Simulation summary

With r²SCAN+rVV10, we obtain for the (010) surface of InGaAlP3 [Imm2] (5.9 Å film) (remark: doubtful: it includes the strain energy of another functional's geometry) a surface energy per unit area of 1.06 J/m².

With DFT-LDA, we obtain for the (11-20) surface of Si3CGe2 [P3m1] (5.5 Å film) (remark: doubtful: it includes the strain energy of another functional's geometry) a surface energy per unit area of 0.98 J/m².

Calculations on the (10-10) surface of hexagonal LiZnSb [P63mc] (3.9 Å film) with PET-MAD-S 1.6+D3(BJ) (machine-learned potential) yield a surface energy per unit area of 1.01 J/m².

With r²SCAN+SOC, we obtain for the Pd(001) surface (9.7 Å thick layer) a surface energy per unit area of 1.74 J/m². Measurements on Pd (fcc, Fm-3m) find a mean surface energy of 2.1 J/m².